Simulation summary

diffusion of the pair of substitutional Si and a vacancy on Ta sites along the (0001) twin boundary in WC-type TaN
functional: DFT-r2SCAN
remark: not checked against measurements; not relaxed in its magnetic state
minimum migration barrier over directions, relative to the bulk value: 0.02 eV
migration barrier in the easiest direction minus the bulk's, plus the segregation energy: -0.98 eV